We ran r²SCAN on In$_3$Rh$_4$Y (R-3m) and found that its energy of formation is -0.7 eV per atom.
When Sn$_3$Mn$_2$O$_8$ (P6$_3$mc) is calculated with r²SCAN, the net moment is 0.0 μB per atom.
When Fe$_7$Ge$_4$ (Cmcm) is calculated with PBEsol+DMFT at 600 K with a fixed double counting, paramagnetic, the paramagnet's gap by DMFT is 0.0 eV, the largest instantaneous local moment along one axis by DMFT is 2.64 μB and the paramagnet's largest lasting local moment along one axis by DMFT is 2.39 μB.
We ran AFQMC on the volume (with the RPA's size correction) on Zn$_2$TeO$_5$ (Cmcm) and found that its volume by AFQMC is 12.30 Å³ per atom, its correction by AFQMC to the volume is -0.2 % and its bulk modulus by AFQMC is 151.5 GPa.
When AgCu2SbS4 (I-42m) is calculated with r²SCAN, the bulk modulus is 69 GPa.
We ran r²SCAN on Ir$_3$Fe$_{13}$ (P4/mmm) and found that its volume is 12 Å³ per atom.
We ran HSE06 on Sr$_2$SF$_2$ (P-3m1) and found that its computed band gap is 4.6 eV.
When MgSr$_2$H$_6$ (P-3m1) is calculated with HSE06, the computed band gap is 3.7 eV.
We ran r2SCAN+U+rVV10 on Cu$_5$Na$_2$Si$_4$O$_{14}$ (P-1) and found that its volume is 11 Å³ per atom.
We ran r²SCAN on Al$_2$Si$_2$O$_7$ (C2/c) and found that its shear modulus is 88 GPa and its Young's modulus is 220 GPa.
When MnFe2Co (Fm-3m) (double counting: fixed, bands: pbesol, kelvin: 600) is calculated with PBEsol+DMFT at 600 K with a fixed double counting, the magnetic ions' share of the states at the poorer edge of the gap by DMFT, taken as 0 if there is no gap or a wide band sets it is 0.00 % and the mean lasting moment of the Mn atoms by DMFT is 2.74 μB.
When CaY2BeO5 (Pnma) is calculated with r²SCAN, the energy of formation is -3.4 eV per atom.
We ran HSE06 on AlZnON (Pca2$_1$) and found that its computed least direct gap is 3.67 eV.
When ZrSrSi$_2$O$_7$ (P2$_1$/c) is calculated with r²SCAN, the shear modulus is 54 GPa and the Young's modulus is 139 GPa.
We ran rev-vdW-DF2 on GaAsSe$_3$ (Cmc2$_1$) and found that its density is 5.51 g/cm³ and its energy above competing phases is 59 meV/atom.
When MoSi2-type Al$_2$Os (temperature: 300) is calculated with Boltzmann equation in r2SCAN, the mean lattice thermal conductivity at 300 K by the Boltzmann equation in r2SCAN is 23.15 W/(m K), the lattice thermal conductivity in its worst direction at 300 K by the Boltzmann equation in r2SCAN is 22.76 W/(m K), the ratio of the best direction's lattice thermal conductivity to the worst's at 300 K by the Boltzmann equation in r2SCAN is 1.03, the mean width of the phonons, as a share of their frequency, at 300 K by the Boltzmann equation in r2SCAN is 0.80 % and the share of the lattice thermal conductivity that is tunnelling between modes at 300 K by the Boltzmann equation in r2SCAN is 0.00 %.
When Cr$_3$GaS$_6$ (I4$_1$/amd) is calculated with r²SCAN, the shear modulus is 42 GPa and the Young's modulus is 106 GPa.
When Pt$_5$Fe(010) (Cmmm) is calculated with r²SCAN, the work function is 5.4 eV.
When RuCoMn$_6$ (C2/m) is calculated with r²SCAN, the shear modulus is 77 GPa and the Young's modulus is 190 GPa.
We ran PBEsol+DMFT at 600 K, paramagnetic on Bi2Fe4O9 (Pbam) and found that its largest instantaneous local moment along one axis by DMFT is 4.74 μB, its paramagnet's largest lasting local moment along one axis by DMFT is 4.71 μB and its gap of the paramagnet by DMFT is 2.84 eV. When Bi2Fe4O9 (Pbam) is measured, the band gap is 2.1 eV (approximate value).
When Fe3PdN (Pm-3m) is calculated with r²SCAN, the net moment is 1.8 μB per atom.
We ran r²SCAN on Nb$_{14}$TaHf (Cmmm) and found that its shear modulus is 25 GPa and its Young's modulus is 71 GPa.
When Al$_2$Ir$_3$Ti$_3$ (R3m) is calculated with PBEsol, the density is 11.21 g/cm³, the energy above competing phases is 46 meV/atom and the states at Fermi level is 0.32 per eV per atom.
We ran PBEsol+DMFT at 600 K with a fixed double counting, paramagnetic on AlFe$_6$Ge (P4/mmm) (double counting: fixed, bands: pbesol, kelvin: 600) and found that its paramagnet's gap by DMFT is 0.0 eV, its paramagnet's largest lasting local moment along one axis by DMFT is 2.26 μB and its largest instantaneous local moment along one axis by DMFT is 2.57 μB.